Crystal; Space group; Method; Result
Ni₁₂Si₃Sb; Im3̄m, no. 229; PBEsol; computed band gap 0.00 eV
Ca4Al6O12S; I-43m; r²SCAN; "density 2.47 g/cm³; energy above competing phases 11 meV/atom; cohesive energy 6.15 eV/atom"
OsLa₄(103); I4₁/amd, no. 141; LDA; surface energy 0.84 J/m²
Mg2HfSn2Se8; P21; r2SCAN+rVV10; bulk modulus 47 GPa